- orthorhombic Er<sub>2</sub>ZnS<sub>4</sub> [Pnma, #62], point defect Sr<sub>Er</sub>: r2SCAN, against HSE06's band edges (remark: 4f levels left out) defect donor level below the conduction band edge 2.97 eV, acceptor transition level relative to the valence band maximum 0.39 eV, depth ΔE of the deepest defect level from the closer of E<sub>c</sub> and E<sub>v</sub> 0.39 eV
- rhombohedral Sr<sub>3</sub>BiO<sub>6</sub> [R-3, #148]: DFT-r2SCAN mean atomic volume 17.5 Å³/atom
- monoclinic ordered AgInSe<sub>1.5</sub>S<sub>0.5</sub> [C2, #5]: HSE06+D3 calculated smallest direct gap 1.16 eV, ρ 5.70 g/cm3, decomposition energy ΔE<sub>d</sub> (compound minus competing phases) 3 meV per atom
- monoclinic Co<sub>5</sub>Ir<sub>3</sub> [C2/c, #15], neutral point defect V<sub>Ir</sub>: DFT-r2SCAN change in net magnetic moment per vacancy 1.36 Bohr magnetons
- triclinic Ba<sub>12</sub>Ru<sub>3</sub>VO<sub>28</sub> [P1, #1]: DFT-r2SCAN calculated band gap E<sub>g</sub> 0.00 eV
- podlesnoite (BaCa<sub>2</sub>(CO<sub>3</sub>)<sub>2</sub>F<sub>2</sub>): r2SCAN+rVV10 heat of formation -2.91 eV/atom
- rhombohedral Na<sub>4</sub>MgF<sub>6</sub> [R-3c, #167]: DFT-r2SCAN shear elastic modulus 22 GPa, Young's modulus of elasticity 57 GPa
- Ag2InGaTe2Se2 [C2]: r2SCAN+rVV10 minimum directional electron effective mass 0.08 m_0, heaviest principal electron mass 0.10 m_0, interband spacing to the next-higher band at the electron band edge 1.92 eV, smallest vertical gap to the next band up among states near the conduction band edge 1.82 eV, absolute CBM offset between spin channels 0.00 eV, lowest hole effective mass in any crystal direction 0.61 m_0
- triclinic Ag<sub>2</sub>C<sub>3</sub>S<sub>3</sub>(111) slab [P-1, #2]: DFT-r2SCAN E<sub>surf</sub> 0.17 J/m2
- tetragonal ZrMoAl<sub>6</sub>(113) slab [P4/mmm, #123]: r2SCAN+rVV10 electron work function 4.21 eV
- beta-CdP2 [P43212]: revTPSS ρ 4.12 g/cm3 [measured: CdP2 (tetragonal): density 4.19 g/cm³]
- monoclinic Cu<sub>2</sub>CdSnSe<sub>3</sub>S [Cm, #8], point defect Cu<sub>i</sub>: a hydrogen-like model (on r2SCAN's band mass) (remark: a hydrogen-like estimate) defect donor level below the conduction band edge 0.01 eV, depth ΔE of the deepest defect level from the closer of E<sub>c</sub> and E<sub>v</sub> 0.01 eV
- fergusonite lutetium niobate [C2/c, #15]: DFT-HSE06 calculated band gap E<sub>g</sub> 5.23 eV
- orthorhombic BaBiO<sub>2</sub>Cl [Cmcm, #63]: r2SCAN+rVV10 effective mass of electrons 0.89 m_0
- rhombohedral Ba<sub>4</sub>O<sub>3</sub>(01-18) slab [R-3m, #166]: DFT-r2SCAN E<sub>surf</sub> 0.32 J/m2
- rhombohedral KBiSe<sub>2</sub> [R-3m, #166]: r2SCAN+rVV10 degree of elongation of the equilibrium particle shape 1.08, flatness of the Wulff construction 1, relative area of the most exposed facet family in the Wulff construction 85 %, area-weighted mean surface energy from the Wulff construction 0.356 J/m2, nanoparticle formation energy (size 5 nm) -0.834 eV/atom, equilibrium morphology sphericity 0.85